First-principles data

Formula, Space group, System, Method, Remark, Result
Mg4HfZrO8, "C2/m, monoclinic", in the Mg4HfTiO8 lattice, DFT (PBEsol), -, electron effective mass 1.00 m_0
PbSnO2, -, "sheet, +4% biaxial strain in its plane", PBE0@PBE, doubtful, electron affinity 2.71 eV
Sr2NbTiO6, "I4/m, tetragonal", -, DFT (PBEsol), -, average DOS within approximately ±0.2 eV of the Fermi level 0.211 states/eV per atom
SnSi4C5, "Cm, monoclinic", [010] axis strained uniaxially by +1%, GFN1-xTB (tight binding), doubtful, hole conductivity effective mass (directional harmonic mean) 0.809 m_0
HfTiS4, "P-3m1, trigonal", -, optB88-vdW, -, volume 20.9 Å3/atom
SnSSe, "P3m1, trigonal", biaxially strained by +0.8% in the (0001) plane, PBE+D3(BJ), -, electron effective mass 0.31 m_0
Fe4CoB2P, "I4/mcm, tetragonal", -, DFT (PBE), -, volume 9.4 Å3/atom
hafnium disulfide, -, 2D sheet, hybrid DFT (HSE06), -, ionization energy 7.01 eV